At the r2SCAN+rVV10 level, the reaction O-SiHCl2* + H2O → O-SiCl2(OH)* + H2 (co-reactant's ligand exchange; following O-H* + SiHCl3 → O-SiHCl2* + HCl; the grafted Si is bonded to one O of the surface) on α-cristobalite SiO2(101) at a hydroxyl coverage of 4.9 nm⁻² (one OH per silanol Si) (cell area 1.63 nm²) shows a lower limit of the transition-state imaginary vibrational frequency of 645 cm^-1.

According to rev-vdW-DF2, CH3N(CH3)CH2CHNCH3 adsorbed on the (10-11) facet of Ni2Al3 with Al as the terminating layer has a ZPE change on adsorption of 0.05 eV, a Bader charge on the adsorbate (net) of -1.58 e, a ΔΦ upon adsorption (1 adsorbate per 1.21 nm²) of -0.60 eV and a highest adsorbate normal-mode frequency (harmonic approximation) of 3029 cm^-1.

According to optB86b-vdW on r2SCAN geometries, Fe in solid solution in Si2 Ti1 (Cmcm) (chemical potentials bounded by the elemental phases or spontaneous vacancy formation, competing compounds not considered) (remark: the same calculation in r2SCAN missed its lab check; this route is in doubt) has an activation energy for Ti-vacancy-mediated diffusion at equilibrium under Ti-rich conditions, referenced to the most stable site of 9.18 eV and an equilibrium E_a for Ti-vacancy-assisted diffusion from the ground-state site, Si-rich of 5.60 eV.

According to rev-vdW-DF2, the reaction RhCl(CO)2* → Rh(CO)2* + Cl* on Si-terminated MnP-type RhSi(011) (axes b < a < c) precovered with 7.6 Cl per nm² (supercell area of 1.58 nm²) (remark: this method missed its lab check on clean surfaces' barriers; the layer rearranges into a higher form than its reference, and a lower one may exist; any barrier to entering the layer is left out) has a saddle-point energy with respect to the gaseous reactant of -1.97 eV.

According to HSE06 on r2SCAN geometries, a Ga atom (bonded to 4 O at 1.84 to 1.89 Å) in amorphous indium-gallium oxide (1:1 In:Ga) (quenched sample no. 7, free of defects) (remark: such values missed their lab check; a learned potential made the glass) has a ⁷¹Ga quadrupole coupling constant (C_Q) of 15.9 MHz.

At the rev-vdW-DF2 level, the band of the antisymmetric Ru-N stretch of NH bonded to three Ru (2 modes per cell) at the reacting site after the step NH2* → NH* + H* (earlier: NH2 is adsorbed alone) on pristine Ru(0001) slab (1.0 nm² surface cell) (remark: such values missed their lab check in r2SCAN+rVV10; the product may have lower forms) shows a harmonic vibrational frequency (intensity-weighted average) of 451 cm^-1.

At the harmonic transition-state theory on r2SCAN+rVV10//rev-vdW-DF2 level, the dissociation of adsorbed Rh(CH2CHCH2)3 to adsorbed Rh(CH2CHCH2)2 and CH2CHCH2 on the Rh(111) surface with NH preadsorbed at a coverage of 3.8 nm⁻² (supercell area of 1.57 nm²) (remark: the same calculation in rev-vdW-DF2 missed its lab check on clean surfaces' barriers; only an estimate, as no saddle converged; the slab's lower magnetic state isn't used; may be too fast, as any rise to the separated fragments isn't counted) shows a log10 of the forward rate constant in s⁻¹ at 200 °C of 5.6, a log10 of the forward rate constant in s⁻¹ at 300 °C of 7.0 and a log10 of the forward rate constant in s⁻¹ at 400 °C of 7.9.

At the PBEsol ΔSCF on r2SCAN+rVV10 geometries level, an N atom (in NH2; bonded to 2 H, and to 2 Cu of the surface; one of 2 alike) of the adsorbed product of the step N2H4 → NH2* + NH2* (N2H4 dissociates at its N-N bond) on pristine copper (111) substrate (adsorption density 1.14 nm⁻²) (remark: the product may have lower forms) shows a N 1s core-level binding energy (CLBE, Fermi-level reference, aligned to one measured peak) of 397.69 eV.

According to r2SCAN on r2SCAN+rVV10 geometries, a surface O atom (bonded to 2 Hf, and to C of the adsorbate; 0.2 Å above the adsorbate-free surface's top heavy atom; one of 2 alike) beside intact adsorbed CoCp(CO)2 on pristine (001) facet of m-HfO2 (adsorption density 0.95 nm⁻²) (remark: the surface is metastable, as it has a lower form; a bond of the surface opens; less sure, as electrons probably drifted into a level that the hole pulls down) has a net Bader charge of the core-ionized oxygen atom, core-hole charge included of -0.76 e.

According to HSE06-D3(BJ)//r2SCAN+rVV10, the reaction Si2Cl6(g) → Si2Cl5* + Cl* (dissociative adsorption) at neighbouring atoms of two dimers in one row (bare Si and bare Si) on otherwise H-covered Si(001)-2×1 (2.36 nm² cell) (remark: r2SCAN+rVV10 missed its lab check on barriers) has a forward reaction barrier from the adsorbed state of 0.21 eV, an E_TS relative to separated reactants of -0.60 eV, a backward reaction barrier of 2.50 eV and an overall activation energy, largest rise from any state to a later one of 0.21 eV.

At the LC-ωPBE level, a dangling bond on an N atom bonded to two Si, near the Si2N2O–Si(001) interface (3.2 Å into the amorphous Si2N2O from interface 2, total charge 0, reaction: N• + H2 → N-H + H) (remark: one path at one site in one model; only one step of a longer route, starting from an intermediate; not checked against measurements) shows an E_FS − E(DB⁰) − E(H2, gas) of -0.49 eV.

According to r2SCAN, an O atom (bonded to 1 In and 2 Zn; 3.54 Å from the defect) at interstitial H (charge -1; as a hydroxyl; nearest metals In at 2.2 Å, In at 2.5 Å, Zn at 2.5 Å, In at 2.9 Å and Zn at 3.2 Å) in amorphous indium-zinc oxide (2:1 In:Zn) (remark: such values missed their lab check; a learned potential made the glass; it may ionize in a larger cell; metals trap two of the electrons, and in HSE06 such forms are almost never as stable as charge +1) has a ¹⁷O NMR quadrupolar coupling parameter C_Q of 2.45 MHz and an electric-field-gradient (EFG) asymmetry η of 0.34.

At the r2SCAN molecular dynamics level, the recoil ejection of Cl from the surface of rearranged form of amorphous InGaZnO4 with OH, then modified (added HCl: 1.7 per nm²) (kick along the outward normal to the Cl atom, which has 1 Cl-Ga bond to the surface and is outermost, 1.16 nm² cell at 0 K) (remark: not checked against measurements; a learned potential made the glass) shows a residual outward E_k of escaped Cl (est., E_recoil = 5.369 eV) of 0.21 eV and a residual outward E_k of escaped Cl (est., E_recoil = 6.73 eV) of 1.72 eV.

According to r2SCAN with HSE06 band edges, interstitial As in 4H-SiC (P63mc) (in the growth that favours it most, with chemical potentials relative to the elements of 0 eV for As) (remark: a lower state may be missing; the guest may have taken a host atom's site; not checked against measurements) has a formation energy with the Fermi level at midgap of 9.20 eV.

At the r2SCAN level, Ag on Mg's site in MgO (Fm-3m) (net spin 1 μB at charge 0 and 0 μB at charge -1) (remark: such values missed their lab check) shows a structural relaxation energy of the q = 0 state from the atomic positions of the q = -1 state of 1.09 eV, a Huang–Rhys factor S for relaxation in charge state 0 from the geometry of charge state -1 of 16, an energy of the effective phonon mode at charge 0, 1D configuration coordinate for the 0/-1 transition of 59 meV, a structural relaxation energy of the q = -1 state from the atomic positions of the q = 0 state of 1.23 eV, a Huang–Rhys factor S for relaxation in charge state -1 from the geometry of charge state 0 of 18 and an energy of the effective phonon mode at charge -1, 1D configuration coordinate for the 0/-1 transition of 61 meV.

According to TASK, V_O with 2 added H near the a-HfO2/a-InGa3Zn2O8 interface (in the amorphous InGa3Zn2O8, 0.7 Å away from interface 1) (remark: one site in one model; the glass itself may hold the carrier; the passivant doesn't stay bonded at the defect; includes a wider rearrangement of the stack; the same calculation in HSE06 missed its lab check) has a +4/+2 trap level above the valence band edge of amorphous InGa3Zn2O8 of 2.32 eV.

According to ωB97M-V/SMD//B3LYP-D4, aqueous Si–Ge hydrolysis (cluster: Si(GeH3)3-GeH3, model for: SiGe, reagent: H2O, assisting species: NH3) (3 additional explicit H₂O, etchant at 1 mol L⁻¹, associative reaction path) (remark: this method missed its lab check; the change with temperature is unreliable; ωB97M-V's barriers for Ge and SiGe are far above those from measured etch rates) has a Gibbs free energy barrier at 80 °C (largest rise from the reactants or any preceding minimum) of 101.1 kJ mol⁻¹ and a log10 of the pseudo-first-order Eyring rate constant per bond in s⁻¹ at 80 °C and 1 mol/L etchant of -2.1.

According to ωB97X-D3(BJ), the gas-phase abstraction Ti(N(CH3)2)2Cl2 + CH3 → Ti(CH3NCH2)(N(CH3)2)Cl2 + CH4 has a Ti Hirshfeld charge (first product) of 0.38 e, a length of the new carbon–hydrogen bond in the second reaction product of 1.10 Å, a MBO(C–H) for the new bond in the second product of 1.00 and a partial atomic charge of carbon in the second product (Hirshfeld method) of -0.17 e.

According to HISS, interstitial H near the SiO2/Ge(001) interface (4.2 Å into Ge, measured from interface 2, 2 Ge bonds (q = +1), 1 Ge bonds (q = -1)) (remark: one site in one model; shallow levels aren't counted; its depth differs with its charge) has a stable charge state at the Ge VBM of 1 e and an equilibrium charge state at E_F = E_C in Ge of -1 e.

According to r2SCAN+rVV10//rev-vdW-DF2, AlHBr(ads) → AlH(ads) + Br(ads) on Al-terminated D023-ZrAl3(110) (remark: the same calculation in rev-vdW-DF2 missed its lab check) has an intrinsic activation energy of the surface step, from the adsorbed reactant of 0.20 eV.

According to r2SCAN ΔSCF on r2SCAN+rVV10 geometries, a C atom (in C9H21O3Ti; bonded to 3 H and C; one of 6 alike) of the adsorbed product of the step O-H* + Ti(OiPr)4 → O-Ti(OiPr)3* + iPrOH on hydroxylated monoclinic ZrO2(001), with 7.5 bridging OH per nm² (coverage 0.93 per nm²) (remark: its lab check passed, but had no case like this; the product may have lower forms) has a C 1s BE (vs. E_vac of the adsorbate-free surface, one-point calibration to experiment) of 289.70 eV.

At the r2SCAN level, brittle cleavage along a (111) sheet of Mo solutes occupying Co lattice sites in Co1 Si2 (Fm-3m) (fluorite (C1) structure, 2.05 Mo atoms/nm², i.e. 1 per 4 primitive cells of the cleavage plane, no net charge in the cell, fracture between atomic planes separated by 1.53 Å, both surfaces terminated by Si) shows an unrelaxed E_sep (opening δ = 0.25 Å) of 0.381 J/m², an unrelaxed E_sep (opening δ = 0.45 Å) of 0.939 J/m², an unrelaxed E_sep (opening δ = 0.65 Å) of 1.494 J/m², an unrelaxed E_sep (opening δ = 0.9 Å) of 2.067 J/m², an unrelaxed E_sep (opening δ = 1.4 Å) of 2.763 J/m² and an unrelaxed E_sep (opening δ = 2.2 Å) of 3.149 J/m².

According to HSE06, Be on B's site next to Be on B's site in h-BN (P63/mmc) (at the measured lattice, charge -1, spin 1/2, about C2 symmetry, nucleus: N with 3 B at 1.43 to 1.47 Å, 2.44 Å from the atom with the most spin, mean of 2 alike) has an a_iso(¹⁴N) of 3.25 MHz, a ¹⁴N anisotropic hyperfine constant b (A∥ = a + 2b) of 1.96 MHz, a Voronoi atomic spin population ρ of 0.034 electrons, a s-orbital spin population in the atom's PAW sphere of 0.002 electrons and a spin-up minus spin-down p occupation in the atom's PAW sphere of 0.025 electrons.

At the HISS level, the C_Al–V_O pair in sapphire (Al2O3) (N↑ − N↓ equivalent to 1 μB at q = 0 and 2 μB at q = -1) (remark: it has rearranged away from the named sites; one charge is never the lowest (negative U); the same atoms are lower as another defect; the carrier changes its orbital on the way; one vibration describes it poorly; from an extrapolated curve; such barriers missed their lab check, and real ones can be far lower) shows a classical barrier for electron capture at charge state 0 (configuration-coordinate diagram) of 0.04 eV.

According to r2SCAN molecular dynamics, the recoil ejection of AsS from the surface of GaAs(100)-(2×2), ending in As-S pairs (kick along the outward normal to the group AsS as a whole with ligands that it shared with its neighbours, which has 2 As-Ga and 2 S-Ga bonds to the surface and whose As is outermost, 1.28 nm² cell at 0 K) (remark: not checked against measurements) has an estimated outward kinetic energy E_k retained by AsS after ejection by a recoil of 7.787 eV of 0.60 eV and an estimated outward kinetic energy E_k retained by AsS after ejection by a recoil of 10.22 eV of 3.07 eV.

According to RPBE//r2SCAN+rVV10, the etch reaction 1/2 Ga2O3(s) + 3 HCl(g) + DME(g) → GaCl3(DME)(g) + 1.5 H2O(g) (DME = 1,2-dimethoxyethane) of bulk solid phase of Ga2O3 (C2/m) (remark: only r2SCAN+rVV10 has a lab check's verdict) has an overall energy of reaction per atom etched of -1.40 eV.

At the HSE06 on r2SCAN geometries level, Si_N-doped cubic BN (F-43m) at 6.25% N-site occupancy (5.3×10^21 cm^-3) (ordered neutral dopants, r2SCAN lattice parameters of the pristine host, site symmetry -43m, spin-orbit coupling neglected) (remark: not checked against measurements) shows a calculated energy gap of the pure host crystal of 5.787 eV.

According to ωB97M-V//ωB97X-D3(BJ), the gas-phase dissociative electron attachment e⁻ + P(NEtMe)2(OH) → P(NEtMe)2⁻ + OH (remark: not checked against measurements) has a minimum energy thermochemically required for the reaction at 0 K of 3.60 eV.

According to r2SCAN, an O atom (bonded to 2 In and 1 Ga; 2.65 Å from the defect) at an O vacancy (charge +2; the missing O was bonded to 4 In; nearest metals In at 2.1 Å, In at 2.2 Å, In at 2.5 Å, In at 2.6 Å and Zn at 3.4 Å) in In-Ga-Zn oxide (amorphous, 10:1:1 metal atomic ratio) (remark: not checked against measurements; a learned potential made the glass; without the cell's charged background, about 0.2 eV higher per unit of positive charge; with the core hole its sign may differ) has an O 1s binding energy shift in the initial-state approximation, relative to the O mean in the pristine film of 0.42 eV and an initial-state O 1s core-level shift (CLS) from the same atom's binding energy in the pristine structure of 0.34 eV.

At the rev-vdW-DF2//r2SCAN+rVV10 level, the reaction La* + 3 Cl* + 2 PF3(g) → La vacancy + LaCl3(PF3)2(g) at a top La atom (originally bonded to 8 Cl) on LaCl3(10-10) surface (1.96 nm² supercell) (remark: not checked against measurements) shows an overall energy of reaction per atom etched of 3.87 eV.

At the r2SCAN level, Ti substituting for Si at the coincidence interface of tetragonal WSi2(110) with Ti-terminated TiN(111) (one impurity atom per 0.71 nm², near-coincidence match of 4:9 surface cells, in-plane rotation 0.2°, misfit accommodated by straining TiN 1.2% and 0.4%) (remark: not checked against measurements; an idealized interface, with no sites tried inside the TiN) shows an E_seg,min (from a substitutional site in bulk WSi2, negative if bound) of -0.70 eV.

According to harmonic transition-state theory on optB88-vdW//rev-vdW-DF2, *MoO2Cl2 → *MoOCl2 + *O on Mo(321) predosed with silicon to 5.4 atoms nm⁻² (supercell area of 1.11 nm²) (remark: the same calculation in rev-vdW-DF2 missed its lab check on clean surfaces' barriers; it may split as it lands; may be too fast, as any rise to the separated fragments isn't counted) has a log10 of the forward rate constant in s⁻¹ at 200 °C of 8.7, a log10 of the forward rate constant in s⁻¹ at 300 °C of 9.4 and a log10 of the forward rate constant in s⁻¹ at 400 °C of 9.8.